{"formula": "OsNaRbO₄", "sg": "I4̄", "xc": "r²SCAN", "shortest Os–O distance [Å]": 1.77, "shortest Na–O distance [Å]": 2.30, "shortest Rb–O distance [Å]": 2.99}
{"formula": "CoFe₇", "sg": "Cmmm", "xc": "r²SCAN", "shortest Fe–Co distance [Å]": 2.45, "nearest-neighbour Fe–Fe distance [Å]": 2.47}
{"formula": "In₂Zn₂Mg₇", "sg": "C2/m", "xc": "r²SCAN", "shortest Mg–Zn distance [Å]": 2.70, "shortest Zn–In distance [Å]": 3.01}
{"formula": "Cu₅Ba₂F₁₄", "sg": "C2/c", "xc": "r²SCAN", "shortest Cu–F distance [Å]": 1.86, "shortest Ba–F distance [Å]": 2.64}
{"formula": "Bi₂MnHf₆", "sg": "P6̄2m", "xc": "r²SCAN", "shortest Hf–Mn distance [Å]": 2.63, "shortest Hf–Bi distance [Å]": 3.04}
{"formula": "Cr₆CN₃", "sg": "P1", "xc": "r²SCAN", "shortest Cr–N distance [Å]": 1.94, "shortest Cr–C distance [Å]": 2.04}
{"formula": "ErRuGe", "sg": "Pnma", "xc": "r²SCAN", "shortest Ru–Ge distance [Å]": 2.51, "shortest Er–Ru distance [Å]": 2.90}
{"formula": "Ga₃PdCa", "sg": "I4mm", "xc": "r²SCAN", "shortest Pd–Ga distance [Å]": 2.47, "shortest Ca–Ga distance [Å]": 3.19}